Simulation summary

compound & space group & case & functional & remark & E$_{f}$ [eV] \\
\hline
BaZrTe$_{6}$ & Amm2, No. 38 & neutral native tellurium interstitial, relative to the pure elements, supercell of 32 atoms & SevenNet-0 (machine-learned potential) & doubtful: it includes the strain energy of another functional's geometry & 1.54 \\
GeSi$_{3}$O$_{8}$ & C2, No. 5 & neutral oxygen vacancy (site 3 of 4), relative to the pure elements, supercell of 24 atoms & DFT-PBE & doubtful: it includes the strain energy of another functional's geometry & 4.91 \\
CdZn$_{3}$S$_{3}$Se & Cm, No. 8 & neutral sulfur vacancy (site 3 of 3), biaxially strained by +1.6% in the (001) plane (ordered-cell indices), supercell of 32 atoms, chemical potentials of the pure elements & BLYP+D3 & doubtful: it includes the strain energy of another functional's geometry & 3.66 \\
HfZr$_{3}$CN$_{3}$ & Amm2, No. 38 & neutral carbon vacancy, relative to the pure elements, supercell of 32 atoms & DFT (r2SCAN) & - & 2.24 \\
Cd$_{2}$Zn$_{3}$S$_{3}$Te$_{2}$ & R3m, No. 160 & neutral sulfur vacancy (site 2 of 3), relative to the pure elements, supercell of 30 atoms & DFT-PBEsol & - & 3.06 \\
Hg$_{2}$ZnS$_{3}$ & P3m1, No. 156 & neutral mercury vacancy (site 1 of 2), relative to the pure elements, supercell of 24 atoms & PET-OMat-S (machine-learned potential) & - & 2.28 \\
Mo₂VReS₈ & Pmm2 & neutral molybdenum on the sulfur site (Mo_S) (next to 2 Mo and 1 Re), 24 atoms per supercell, pure elements as reference & PET-OMat-S (machine-learned potential) & doubtful: it includes the strain energy of another functional's geometry & 2.68 \\
InAlAsSb & R3m, No. 160 & neutral aluminum vacancy, relative to the pure elements, supercell of 28 atoms & AM05 & doubtful: it includes the strain energy of another functional's geometry & 1.01 \\
MgCuO₃ & R-3 & neutral oxygen vacancy defect (VO), 40 atoms per supercell, pure elements as reference & MACE-MPA-0+D3(BJ) (machine-learned potential) & - & 0.71 \\
Hf$_{4}$N$_{3}$ & I4/mmm, No. 139 & neutral nitrogen vacancy (site 1 of 2), 35-atom host supercell, Hf-rich regime & vdW-DF-cx & doubtful: it includes the strain energy of another functional's geometry & -0.20 \\
Ga$_{4}$Al$_{4}$P$_{7}$As & P3m1, No. 156 & neutral aluminum vacancy (site 2 of 4), relative to the pure elements, supercell of 48 atoms & MACE-MPA-0 (machine-learned potential) & - & 4.04 \\
SnSi$_{3}$O$_{8}$ & C2, No. 5 & neutral oxygen vacancy (site 4 of 4), relative to the pure elements, supercell of 24 atoms & DFT (r2SCAN) & doubtful: it includes the strain energy of another functional's geometry & 3.87 \\
ScInAl$_{2}$O$_{6}$ & R3, No. 146 & neutral indium on the scandium site, relative to the pure elements, supercell of 40 atoms & SCAN & doubtful: it includes the strain energy of another functional's geometry & 5.14 \\
Ge$_{2}$SiC & P-4m2, No. 115 & neutral carbon on the silicon site, relative to the pure elements, supercell of 32 atoms & DFT (r2SCAN) & - & 0.47 \\
Al$_{2}$PAs & R-3m, No. 166 & neutral aluminum on the phosphorus site, relative to the pure elements, supercell of 52 atoms & MACE-MPA-0 (machine-learned potential) & - & 1.70 \\
Ga$_{2}$AlN$_{3}$ & Cm, No. 8 & neutral native aluminum interstitial, relative to the pure elements, supercell of 36 atoms & PW91 & doubtful: it includes the strain energy of another functional's geometry & 7.99 \\